Computed values

gaseous Lu(OH)2, name: dihydroxolutetium; ωB97M-V//ωB97X-D3(BJ); Lu 6s share of the orbital emptied by vertical ionization: 74 %; Lu 5d share of the orbital emptied by vertical ionization: 8 %; share of the orbital emptied by vertical ionization that lies outside the free atoms' occupied shells: 15 %; root-mean-square radius of the orbital emptied by vertical ionization: 2.0 Å
gaseous LuMe, name: methyllutetium; ωB97M-V//ωB97X-D3(BJ); Lu 6s share of the orbital emptied by vertical ionization: 73 %; Lu 5d share of the orbital emptied by vertical ionization: 8 %; C 2p share of the orbital emptied by vertical ionization: 7 %; share of the orbital emptied by vertical ionization that lies outside the free atoms' occupied shells: 9 %; root-mean-square radius of the orbital emptied by vertical ionization: 2.1 Å